[DFT (PBEsol)] HfTa2TiO8 (P2/m), at 7.5 GPa: density of states within about 0.4 eV of the Fermi level = 0.391 states/eV per atom, spin polarisation near the Fermi level = 36.05 %, largest spin moment on one atom = 0.533 μB
[HISS] TiNbC (P-3m1), P-3m1-ordered, unlike-pair fraction 12%: density of states within about 0.4 eV of the Fermi level = 0.425 states/eV per atom
[PBEsol+U+SOC] GdSn3 (P4/mmm), -1% [110] uniaxial strain: density of states within about 0.4 eV of the Fermi level = 0.478 states/eV per atom, largest spin moment on one atom = 6.905 μB, largest orbital moment on one atom, in size = 0.005 μB
[r2SCAN meta-GGA] MnRu4Pb3 (I4/mmm), (001) biaxial strain, ε∥ = +1.6%, ε⊥ = 0: density of states within about 0.4 eV of the Fermi level = 0.673 states/eV per atom, largest spin moment on one atom = 4.134 μB, energy relative to the unstrained cell = 9.776 meV/atom, mean in-plane stress, positive in tension = 5.575 GPa
[HSE06 hybrid DFT] Nb6Cr5Ni (Immm), -2.4% uniaxial strain along [001]: density of states within about 0.4 eV of the Fermi level = 0.632 states/eV per atom, energy relative to the unstrained cell = 3.686 meV/atom, uniaxial stress, positive in tension = -3.229 GPa
[r2SCAN meta-GGA] ordered Hf0.5Ti0.5ZrO (Cm): density of states within about 0.4 eV of the Fermi level = 0.329 states/eV per atom, energy relative to the Pm order with 46% unlike pairs = -4.112 meV/atom
[r2SCAN+D3(BJ)] MgAs4Se8 (C2/m) (remark: doubtful: the cells may differ in a second way, such as a distortion that only some of them made, so their differences needn't come from the stated change): density of states within about 0.4 eV of the Fermi level = 0.277 states/eV per atom
[r2SCAN meta-GGA] In2Al4N3As3 (P3m1): density of states within about 0.4 eV of the Fermi level = 0.069 states/eV per atom
[DFT (PBEsol)] Rh4Co4Hg4Al3Ga (P-43m) (remark: doubtful: the average over energy may be far from the value at the Fermi level itself, and can even change the other way): density of states within about 0.4 eV of the Fermi level = 0.879 states/eV per atom
[HSE06 hybrid DFT] SrScS2 (Imma), atomic ordering with P-1 symmetry: density of states within about 0.4 eV of the Fermi level = 0.331 states/eV per atom
[optB88-vdW] HfTiAsSb (P3m1), P3m1 order with 38% unlike pairs: density of states within about 0.4 eV of the Fermi level = 0.514 states/eV per atom
[r2SCAN meta-GGA] Ag6PO5Br (F-43m): density of states within about 0.4 eV of the Fermi level = 0.418 states/eV per atom